We ran r²SCAN on B1 N3 Sc3 Zr1 (#221) and found that its magnetization M is 0.0 μB/atom. When the (001) surface of YPd6Cd5 (P2/m) is calculated with r²SCAN, the non-dissociative H2S adsorption energy with the r2SCAN functional is -0.35 eV. We ran r²SCAN on the (112) surface of CuAlSnSe4 (I-4) and found that its specific surface energy is 0.5 J/m². When In4 P1 Sb3 (#25) is calculated with derived from HSE06, and from the study of doping limits (r2SCAN+rVV10, against HSE06's band edges), the Fermi energy range ΔE_F between the two doping limits is 1.67 eV. When ZrOsGe (P-62m) is calculated with r²SCAN, the K_0 is 213 GPa. We ran r2SCAN+rVV10 on Hf1 N2 Ti3 (#38) and found that its theoretical band gap E_g is 0.0 eV. We ran a hydrogen-like model (on r2SCAN+rVV10's band mass) on Br on Se's site in Cd4TeSe2S (I-42m) (remark: a hydrogen-like estimate) and found that its HSE06 ionization energy of the deepest defect level, measured from the nearer band edge is 0.02 eV and its Br donor level below the conduction band minimum (HSE06) is 0.02 eV. When Bi2 K1 Li1 S4 (#63) is calculated with r2SCAN+rVV10, the rigidity modulus is 23 GPa and the elastic modulus is 59 GPa. We ran r²SCAN on neutral V_Mn in tau-MnAl (#123) and found that its vacancy-induced change in total magnetic moment is 3.35 Bohr magnetons. We ran RPA, on RPBE's structures on the (001) surface of BaMgNi (P21/m) and found that its CO adsorption energy E_ads calculated within the random-phase approximation (RPA) is -0.49 eV. When As8 S9 Se3 (#2) is calculated with HSE06+D3, the theoretical band gap E_g is 1.5 eV. We ran r²SCAN on a (101)-oriented surface of Ag1 In1 S4 Zn2 (#121) and found that its non-dissociative CH4 adsorption energy with the r2SCAN functional is -0.15 eV.